Simulation summary

- L11 CuNi, at 3 gigapascals: r²SCAN+rVV10 (remark: doubtful) net magnetic moment 0.12 μB per atom
- Ru2Co2Cu3Al7 (P4mm), at 6 GPa: GGA-PBE net magnetic moment 0.02 μB per atom
- platinum vanadium silicide PtVSi (P6_3/mmc, #194), (0001)-plane biaxial strain: +0.75%: GGA-PBEsol net magnetic moment 0.14 μB per atom
- CuH4VO4 (P-1, #2): r²SCAN+rVV10 net magnetic moment 0.20 μB per atom
- Fe3CoNi8 (P2/m): r²SCAN net magnetic moment 1.36 μB per atom
- RuCoNi intermetallic (P2_1/m, #11): vdW-DF2 net magnetic moment 0.50 μB per atom
- sodium vanadium fluoride Na2VF6 (P-31m, #162): BLYP net magnetic moment 0.11 μB per atom
- Th2Co17 (R-3m), +3% uniaxial strain along [11-20]: r²SCAN net magnetic moment 1.37 μB per atom [observed: unstrained Th2Co17 (Th2Zn17 type, R-3m): saturation moment per atom 1.27 μB (0 K)]
- FeCo3 (Pmm2), +1% biaxial strain in the (001) plane, other dimensions held: rev-vdW-DF2 net magnetic moment 1.77 μB per atom
- titanium chromium oxide TiCrO3 (R32, #155), (0001) biaxial strain, ε∥ = +3%, ε⊥ = 0: GGA-PBE net magnetic moment 0.40 μB per atom
- strontium manganese tin oxide Sr4MnSn3O12 (P4/mmm, #123): r²SCAN net magnetic moment 0.16 μB per atom
- ordered W0.5Mo0.5PBr (P-6m2, #187), cell parameters taken from WMoP2I2: PBE+D3(BJ) net magnetic moment 0.09 μB per atom
- B2 NiMn (Pm-3m): r²SCAN net magnetic moment 2.38 μB per atom
- FeRh2Pd intermetallic (P4mm, #99), cell parameters taken from FeCo2Pd: WC net magnetic moment 0.59 μB per atom
- cubic NiGdSb: PBE+U net magnetic moment 2.33 μB per atom
- vanadium tungsten platinum sulfide VW2PtS8 (P3m1, #156), at 1 gigapascals: GGA-PBE net magnetic moment 0.03 μB per atom
- RhCo3 intermetallic (P-6m2, #187): r²SCAN net magnetic moment 0.00 μB per atom
- Fe2Co3Pd3 intermetallic (R-3m, #166): PW91 net magnetic moment 1.51 μB per atom
- scandium chromium carbide Sc2Cr5C4 (Pbam, #55): GGA-PBE net magnetic moment 0.00 μB per atom
- TiMnGa2 intermetallic (Cmmm, #65), (001) biaxial strain, ε∥ = +2.25%, ε⊥ = 0: LDA net magnetic moment 0.55 μB per atom
- RhCo intermetallic (R-3m, #166): PW91 net magnetic moment 1.08 μB per atom
- lanthanum cobalt gallium oxide La2CoGaO6 (R-3, #148): r²SCAN net magnetic moment 0.00 μB per atom
- MnBi intermetallic (P6_3/mmc, #194), (0001)-plane biaxial strain: -1.2%: rVV10 net magnetic moment 1.71 μB per atom [observed: unstrained MnBi (low-temperature phase, P63/mmc): saturation moment per atom 1.98 μB]
- Ta4OsFe2Ir intermetallic (R-3m, #166): r²SCAN net magnetic moment 0.51 μB per atom